Computed values

DFT-LDA gives K2BeGeTe4 [I-4] (+3% biaxial strain in the (001) plane, other dimensions held) a ΔE vs. the undeformed cell of 11.82 meV/atom and a mean in-plane stress σ_∥ (positive = tensile) of 1.955 GPa.
r2SCAN+D3(BJ) gives monoclinic InCl2Br [C2/m] (+3% [010]/[001] shear strain) a ΔE vs. the undeformed cell of 0.622 meV/atom and a shear component of the stress tensor of 0.236 GPa.
optPBE-vdW predicts that β-mercury sulfide (-0.5% axial strain in the [001] direction) has a ΔE vs. the undeformed cell of 0.044 meV/atom and a uniaxial stress (+ tensile, − compressive) of -0.082 GPa.
PET-OMat-S (machine-learned potential) predicts that tetragonal ordered Cd0.2Hg0.4Zn0.4Se [I-4m2] ((001) in-plane biaxial strain of -1%) has a ΔE vs. the undeformed cell of 0.865 meV/atom and a mean in-plane stress σ_∥ (positive = tensile) of -0.500 GPa.